Formula	Space group	System	Functional	Remark	Result
nitrogen ad-atom on a free-standing WSi₂N₄ sheet one layer thick	-	-	dielectric-dependent range-separated hybrid r2SCAN	such values missed their lab check	transition level above valence band (+1/0) 0.16 eV; transition level below conduction band (+1/0) 3.10 eV; transition level relative to the vacuum level (+1/0) -5.63 eV; transition level above valence band (0/-1) 1.22 eV; transition level below conduction band (0/-1) 2.04 eV; transition level relative to the vacuum level (0/-1) -4.57 eV
monoclinic HfO₂	-	nitrogen dopant on an oxygen site complexed with a tantalum dopant on a hafnium site, O site with Hf coordination number 3 and average bond distance 2.08 Å, supercell moment 0 μB for charge +2, 1 μB for charge +1	HISS	one charge is never the lowest (negative U); this method missed its lab check	transition level above valence band (+2/+1) 1.91 eV; transition level below conduction band (+2/+1) 4.67 eV
wurtzite BeO	P63mc	vacancy of O, net spin 0 μB at charge -2 and 1 μB at charge -3	HISS	one charge is never the lowest (negative U); this method missed its lab check	transition level above valence band (-2/-3) 9.67 eV; transition level below conduction band (-2/-3) 1.18 eV
hexagonal La₂O₃	-	nickel dopant on a lanthanum site, spin magnetic moments of 6 and 5 μB in charge states +3 and +2, respectively	HSE06	the same atoms are lower as another defect; the spin is unsure; the host itself traps this carrier about as well	transition level above valence band (+3/+2) 0.50 eV; transition level below conduction band (+3/+2) 4.74 eV
alpha-GaN	-	lithium dopant on a gallium site complexed with a tin dopant on a gallium site, lowest-energy configuration for each charge state	HSE06	the spin is unsure; not checked against measurements	transition level above valence band (+1/0) 0.30 eV; pressure coefficient of the transition level's height above the valence band (+1/0) -10 meV/GPa; pressure coefficient of the transition level's depth below the conduction band (+1/0) 48 meV/GPa
ordered GeSe₀.₇₅S₀.₂₅	P-1	rhodium dopant on a germanium site, ordered alloy, host site 2i (neighbors: 1 × S, 2 × Se, ⟨d⟩ = 2.53 Å)	r2SCAN+rVV10 with HSE06 band edges	less sure for a partly filled d or f shell; a lower state may be missing	transition level above valence band (+1/0) 0.37 eV; transition level below conduction band (+1/0) 1.09 eV; transition level above valence band (0/-1) 0.74 eV; transition level below conduction band (0/-1) 0.72 eV
wurtzite CdS	P63mc	Sc on Cd's site	DD-RSH-CAM + a hydrogenic model with r2SCAN's band mass	less sure for a partly filled d or f shell; this method missed its lab check	transition level above valence band (+1/0) 2.78 eV; transition level below conduction band (+1/0) 0.03 eV
diamond-cubic Ge	Fd-3m	C on Ge's site next to N on Ge's site, net spin 1 μB at charge -2 and 0 μB at charge -3	HISS	it has rearranged away from the named sites; one charge is never the lowest (negative U); this method missed its lab check	transition level above valence band (-2/-3) 0.83 eV; transition level below conduction band (-2/-3) 0.23 eV